formula, space group, theory, mean distance from I to its 4 nearest neighbours [Å]
orthorhombic Br1 Ca3 Cl1 I1 P1, Pmmm, HSE06, 3.021